Simulation summary

Within PBE0-D3(BJ)/SMD//B3LYP-D4, the aqueous wet-etch step in which water breaks the Si-F bond of the post-halogen-etch silicon model cluster Si(SiH₃)₃-F (1 further explicit water, in pure water, direct path with no adduct) (remark: this method missed its lab check) is found to have a reactant-complex free energy at 25 °C, referenced to the free reactants of 20.3 kJ mol⁻¹, a free energy of activation for Si–O bond formation with Si–F bond cleavage and 2 hydrogen transfers at 25 °C, measured from the isolated reactants of 97.3 kJ mol⁻¹ and a Gibbs free energy of the product complex relative to the separated reactants at 25 °C of 24.5 kJ mol⁻¹.

Within rev-vdW-DF2, the band of the Ge-N stretch of N bonded to two C and Ge (mixed with the motion of the slab's own bonds; the lower in wavenumber of 2 such; one mode per cell) at the reacting site after the step Hf(NEtMe)4 → Hf(NEtMe)3* + NEtMe* on bare p(2x2) Ge(100) slab with buckled Ge–Ge dimers (1.3 nm² cell) (remark: the product may have lower forms) is found to have a harmonic wavenumber of 312 cm-1.